DFT results

crystal; symmetry; case; functional; remark; minimum principal component of the elastic dipole tensor for q = 0 (positive = expansive) [eV]; intermediate principal elastic dipole component, charge 0 (sign convention: positive = expansive) [eV]; elastic dipole tensor, max. principal value (q = 0, > 0 for expansion) [eV]
anatase titania; No. 141; Ge_Ti, in its lowest form at each charge; DD-r2SCAN; not checked against measurements; -4.3; -4.3; -2.9